Formula & Symmetry & Theory & Remark & Result \\
\hline
GaP$_{0.0625}$As$_{0.9375}$/In$_{0.5}$Al$_{0.5}$As$_{0.75}$P$_{0.25}$ heterojunction (substrate: GaAs(001)) & - & HSE06 + SOC & - & conduction band offset ΔE$_c$ (positive if lower in the first layer) 0.169 eV; valence band offset ΔE$_v$ (positive if lower in the second layer) 0.229 eV; calculated band gap E$_g$ of the first layer 1.35 eV; calculated band gap E$_g$ of the second layer 1.75 eV \\
cubic FeCo(110)/cubic KZnF$_3$(110) interface & - & r2SCAN+rVV10 & this method failed a lab check: work of separation & work per unit area to separate the interface into two free surfaces 1.02 J/m2 \\
cubic YH$_2$(110)/rhombohedral GeTe(11$\bar{2}$0) interface & - & r2SCAN+rVV10 & this method failed a lab check: work of separation & work per unit area to separate the interface into two free surfaces 1.39 J/m2 \\
Ni$_9$Ge$_2$Si & P$\bar{3}$m1 & r²SCAN & - & formation enthalpy -0.31 eV atom⁻¹ \\
1L-SnS$_2$ in contact with graphite & - & r2SCAN+rVV10 with HSE06 band edges & this method failed a lab check: a barrier's change between two contacts, against spectra & electron barrier height 0.259 eV; hole barrier height 2.20 eV \\
Ga$_{0.1875}$In$_{0.8125}$As/Al$_{0.625}$Ga$_{0.375}$As$_{0.25}$Sb$_{0.75}$ heterojunction (substrate: InP(001)) & - & HSE06 + SOC & - & conduction band offset ΔE$_c$ (positive if lower in the first layer) 1.09 eV; valence band offset ΔE$_v$ (positive if lower in the second layer) -0.309 eV; calculated band gap E$_g$ of the first layer 0.421 eV; calculated band gap E$_g$ of the second layer 1.20 eV \\
face-centered cubic Au(110)/cubic ZnSe(110) interface & - & r2SCAN+rVV10 & - & smallest cross-interface atomic separation 2.55 angstrom; interfacial dipole 0.0643 eV \\
P4/nmm WO3(001) on I41/a AgTcO4(001) & - & r2SCAN+rVV10 & - & work per unit area to separate the interface into two free surfaces 0.635 J/m2; smallest cross-interface atomic separation 2.22 angstrom; interfacial dipole 0.737 eV \\